Computed values

gaseous Co(NH2)(iPr-amd)⁺, quintet, cation of: amido(N,N'-diisopropylacetamidinato)cobalt by r2SCAN-D4//ωB97X-D3(BJ) (remark: the triplet is spin-contaminated, so the true gap may differ much; a ground state's spin is unsure) → electronic energy of the S = 1 state relative to the S = 2 state 0.19 eV